Crystal, Symmetry, System, Theory, sum of Co atomic spin populations [electrons], sum of Mg atomic spin populations [electrons], sum of O atomic spin populations [electrons]
MgO, Fm-3m, "Co on Mg's site, charge +2, spin 1/2, about D3d symmetry", DFT-HSE06, 1.19, 0.01, -0.20